DFT-PBEsol gives the (100) surface of AlCsSe<sub>2</sub> [C2/c, #15] (thickness t = 10.6 Å) an ionization potential of 4.77 eV.

HISS predicts that the (110) surface of NaCuC2 [P4/mmm] (15.8 Å film) has an ionization potential of 6.38 eV.

DFT-HSE06 predicts that the (100) surface of ordered In<sub>0.5</sub>Al<sub>0.5</sub>N [Pna2<sub>1</sub>, #33] (thickness t = 8.6 Å) has an ionization potential of 5.91 eV.

GAM gives the (100) surface of CaB2C2 [I4/mcm] (5.3 Å film) an ionization potential of 4.58 eV.